Calculated properties

Hf0.5Zr0.5O2:C (Pca2₁, C on 3.12% of cation sites), σ = 0, single SQS configuration, Zr16Hf15CO64 by r2SCAN+rVV10 → mean Born effective charge of C 2.53 e, mean Born effective charge of Hf 5.23 e, mean Born effective charge of Zr 5.29 e, mean Born effective charge of O -2.59 e
C-doped monoclinic HfO2 (P21/c) with 3.12% of cation sites substituted, σ = 0, single SQS configuration, Hf31CO64 by r2SCAN+rVV10 → mean Born effective charge of C 2.66 e, mean Born effective charge of Hf 5.11 e, mean Born effective charge of O -2.52 e
C-doped monoclinic ZrO2 (P21/c) with 12.5% of cation sites substituted, σ = 0, single SQS configuration, Zr28C4O64 by r2SCAN+rVV10 → mean Born effective charge of C 2.68 e, mean Born effective charge of Zr 5.15 e, mean Born effective charge of O -2.42 e
C-doped monoclinic Hf0.5Zr0.5O2 (P21/c) with 12.5% of cation sites substituted, σ = 0, single SQS configuration, Hf14Zr14C4O64 by r2SCAN+rVV10 → mean Born effective charge of C 2.68 e, mean Born effective charge of Hf 5.03 e, mean Born effective charge of Zr 5.12 e, mean Born effective charge of O -2.39 e
wurtzite AlN carrying Ti on the cation sublattice at 4.17% site occupancy and C on the anion sublattice at 4.17% site occupancy, σ = 0, single SQS configuration, Al46Ti2C2N46 by r2SCAN+rVV10 → mean Born effective charge of C (perpendicular to c) -2.19 e, mean Born effective charge of C (along c) -3.78 e